Calculated properties

## lead monoselenide (space group #63), Bi_Se, 1 out of 12
rev-vdW-DF2 results
ΔE_sub: 2.02 eV

## AlGa2As2Sb (space group #156), Si_As (next to 3 Al and 1 Ga), 1 out of 8
revPBE results
remark: doubtful: it includes the strain energy of another functional's geometry
ΔE_sub: 1.36 eV

## hafnium zirconium titanium oxide (HfZr2TiO8) (space group #6), Bi_Ti, 1 out of 4
PBE results
ΔE_sub: 6.33 eV

## CuZnAl4 (space group I422), Cd substituting for Cu, 1 in 4
PBE results
ΔE_sub: 1.40 eV

## TiWS2Te2 (space group #187), Sb_Te, 1 out of 8
vdW-DF-C09 results
remark: doubtful: it includes the strain energy of another functional's geometry
ΔE_sub: 0.36 eV

## face-centered cubic gold, Fe_Au, 1 out of 27
PET-OMat-S (machine-learned potential) results
ΔE_sub: 0.47 eV

## 2H-MoS2 (space group P63/mmc), Bi substituting for S, under +3.6% of biaxial strain in the (0001) plane, 1 in 16
PBE+D3(BJ) results
ΔE_sub: 2.32 eV

## tungsten molybdenum sulfide (WMoS4) (space group #187), vanadium incorporated on the molybdenum sublattice, 1 out of 4
LDA results
remark: doubtful: it includes the strain energy of another functional's geometry
ΔE_sub: 0.04 eV

## zinc-blende mercury(II) selenide (space group #216), Bi_Se, 1 out of 16
r²SCAN+rVV10 results
ΔE_sub: 1.63 eV

## NiZnAl4 (space group I422), Ag substituting for Zn, 1 in 4
optB88-vdW results
remark: doubtful: it includes the strain energy of another functional's geometry
ΔE_sub: 0.46 eV

## zinc-blende SiGe (space group #216), Sb_Si, 1 out of 16
PBEsol results
ΔE_sub: 0.84 eV

## Mg2CdZnS4 (space group R3m), Br substituting for S (next to 3 Mg and 1 Zn), 1 in 16
PET-OMat-S (machine-learned potential) results
ΔE_sub: 0.78 eV

## Hf2PtNiGe2 (space group P-4m2), Ag substituting for Ni, 1 in 4
r2SCAN results
remark: doubtful: it includes the strain energy of another functional's geometry
ΔE_sub: 2.58 eV

## barium strontium tantalum oxide (BaSrTa2O6) (space group #123), F_O (site 1 of 3), 1 out of 24
SevenNet-0 (machine-learned potential) results
ΔE_sub: 1.56 eV

## yttrium oxide iodide, F_O in a sheet, 1 out of 8
PBEsol results
ΔE_sub: 1.80 eV

## In3AlO6 (space group R3), Hg substituting for In (site 3 of 3), 1 in 12
MACE-MPA-0 (machine-learned potential) results
ΔE_sub: 3.51 eV

## Bi3SbSe3Te3 (space group #1), Pb_Bi (site 1 of 3), 1 out of 9
r²SCAN+rVV10 results
remark: doubtful: it includes the strain energy of another functional's geometry
ΔE_sub: 0.04 eV

## yttrium nickel silicide (YNi2Si2) (space group #139), Al_Si, 1 out of 10
PW91 results
remark: doubtful: it includes the strain energy of another functional's geometry
ΔE_sub: 0.75 eV

## Bi4Sb2Te9 (space group #2), Ge_Sb, 1 out of 4
PET-MAD-S 1.6 (machine-learned potential) results
remark: doubtful: it includes the strain energy of another functional's geometry
ΔE_sub: 0.41 eV

## GaIn3P2As2 (space group #1), Cd_In (site 2 of 3), 1 out of 12
LDA results
remark: doubtful: it includes the strain energy of another functional's geometry
ΔE_sub: 0.80 eV

## Ga4P3N (space group P-43m), Si substituting for N, 1 in 4
MACE-MPA-0 (machine-learned potential) results
ΔE_sub: 0.09 eV

## In2GaAl3N6 (space group P3m1), Hg substituting for Al (site 2 of 3), 1 in 9
LDA results
remark: doubtful: it includes the strain energy of another functional's geometry
ΔE_sub: 6.10 eV

## silicon(IV) oxide (space group #1), Al_Si (site 3 of 4), 1 out of 8
revPBE results
remark: doubtful: it includes the strain energy of another functional's geometry
ΔE_sub: 1.96 eV

## Ga3InSe2S2 (space group #156), Sb_Se (site 1 of 2), 1 out of 8
PBE results
remark: doubtful: it includes the strain energy of another functional's geometry
ΔE_sub: 2.08 eV